DFT results

lanthanum-doped wurtzite AlN (16.7% of cation sites), +3% biaxially strained (0001) film, disorder represented by a single Al₄₀La₈N₄₈ SQS, concerted polarization flip through the flat-layered hexagonal structure by r2SCAN meta-GGA (remark: not checked against measurements) => switching barrier 300.5 meV per formula unit, energy of the reversed state relative to the start, with the dopants left in place 8.2 meV per formula unit, spontaneous polarization (half the charge switched along c) 109.7 μC/cm²
wurtzite GaN with La on 16.7% of the cation sites, (0001) film at 0% biaxial strain, one quasi-random Ga40La8N48 cell, lowest unconstrained path found for polarization reversal in 48 formula units by r2SCAN+rVV10 (remark: not checked against measurements) => switching barrier 70.0 meV per formula unit
polar orthorhombic (Pca21) HfO₂ with Ta on 6.25% of the cation sites and N on 3.12% of the anion sites, stress-free, one SQS (Hf₃₀Ta₂O₆₂N₂), homogeneous switching, polar layers become spacers and spacers become polar by DFT-LDA (remark: not checked against measurements) => switching barrier 127.4 meV per formula unit, energy of the reversed state relative to the start, with the dopants left in place 10.3 meV per formula unit, spontaneous polarization (half the charge switched along c) 57.9 μC/cm²
polar Pca2₁ ZrO₂ containing Sm on 6.25% of cation sites together with compensating O-site vacancies on 1.56% of O sites, zero pressure, single Zr₃₀Sm₂O₆₃ SQS realization, uniform (no nucleation or domain walls) switching via Pbcm with through-plane O displacement past the cations by DFT (PBEsol) (remark: not checked against measurements) => switching barrier 130.3 meV per formula unit, energy of the reversed state relative to the start, with the dopants left in place 3.3 meV per formula unit, spontaneous polarization (half the charge switched along c) 66.2 μC/cm²